compound, space group, system, theory, remark, result
tetragonal MgGa₂Te₄, No. 82, -, sX-LDA, -, computed widest gap near the Fermi level 1.925 eV; computed gap between filled and empty levels 1.925 eV
Pb5SnS3Se3, Pm, -, PBEsol0, -, computed widest gap near the Fermi level 1.065 eV; computed gap between filled and empty levels 1.065 eV
orthorhombic Zr₂TiSiO₈, No. 35, "Bi-for-Zr substitution (site 1 of 2), 1 in 8", TM, -, computed widest gap near the Fermi level 1.217 eV; computed gap between filled and empty levels 0.108 eV
monoclinic ordered GeSe₀.₂₅Te₀.₇₅, No. 8, -, PBEsol0, -, computed widest gap near the Fermi level 1.289 eV; computed gap between filled and empty levels 1.289 eV
monoclinic ordered Mg₀.₂₅Cd₀.₅Zn₀.₂₅O, No. 8, -, HSE06, -, computed widest gap near the Fermi level 1.979 eV; computed gap between filled and empty levels 1.979 eV
AgGa2S3I, P1, "neutral I vacancy, 35-atom cell", HSE06, -, computed widest gap near the Fermi level 1.371 eV; computed gap between filled and empty levels 0.962 eV; net spin moment of the cell 1 μB; largest spin moment on one atom 0.200 μB
scheelite-type BaWO₄, No. 88, "Na-for-W substitution, 1 in 8", HSE06, doubtful, computed widest gap near the Fermi level 2.466 eV
monoclinic ordered Sn₀.₁₂₅Si₀.₈₇₅C, No. 5, "neutral C monovacancy (site 4 of 4), 48-atom cell", HSE06, -, computed widest gap near the Fermi level 1.359 eV; computed gap between filled and empty levels 0.719 eV